DFT results

GaSe, sheet by MS2 => IP 6.05 eV
CuF2, sheet by DFT-LDA => IP 7.78 eV
Ga$_{2}$Li$_{3}$S$_{6}$Sc, 2D sheet by GGA-PBE => IP 6.94 eV
BrNZn$_{2}$, 2D sheet, in-plane strain: -1%, biaxial by GGA-PBE (remark: doubtful) => IP 4.14 eV